First-principles data

When SrPdCu in Imma is calculated with r2SCAN meta-GGA, the formation energy is -0.37 eV/atom.